Simulation summary

r²SCAN run on orthorhombic Al1 La1 (Cmcm, #63) finished: real dielectric function ε1(633 nm) = -3.3, optical dielectric constant (imaginary part, 633 nm) = 26